First-principles data

Crystal; Case; Method; Remark; Result
α-cristobalite SiO2(101) with 4.9 F per nm²; etch step (*O)3SiF + H2O(g) → (*O)2SiF(OH) + *OH (H2O breaking the Si-O back bond), 1.63 nm² cell; r2SCAN+rVV10; -; "Si-O distance at the transition state (a bond that the reaction forms) 1.76 Å; O-H distance at the transition state (a bond that the reaction forms) 1.25 Å; oxygen–hydrogen separation in the transition state for the bond that breaks 1.17 Å; silicon–oxygen separation in the transition state for the bond that breaks 1.88 Å; lower limit of the transition-state imaginary vibrational frequency 992 cm-1"
Si(100)-2×1 with the dangling bond of every dimer atom saturated by one H; etch step (*Si)2(*SiH)Si(OH) + H2O(g) + NH3(g) → (*Si)(*SiH)Si(OH)2 + *SiH + NH3(g) (H2O breaking the Si-Si back bond, with NH3 as the proton's relay), 1.18 nm² cell; r2SCAN+rVV10; the saddle covers only a later part of the step; "Si-O distance at the transition state (a bond that the reaction forms) 1.67 Å; N-H distance at the transition state (a bond that the reaction forms) 1.02 Å; Si-H distance at the transition state (a bond that the reaction forms) 1.75 Å; oxygen–hydrogen separation in the transition state for the bond that breaks 2.00 Å; nitrogen–hydrogen separation in the transition state for the bond that breaks 1.41 Å; TS bond distance of the Si–Si bond cleaved in the reaction 3.43 Å"
Mo (110), bare; reaction Si(nPr)(OMe)3 → Si(nPr)(OMe)2* + OMe* (Si(nPr)(OMe)3 = trimethoxy(propyl)silane), 1.12 nm² cell; r2SCAN+rVV10; -; "Si–O separation at the saddle point for the bond that breaks 2.57 Å; TS imaginary frequency (lower bound) 136 cm-1; ZPE contribution to the energy of the transition state measured from the separated reactants -0.05 eV"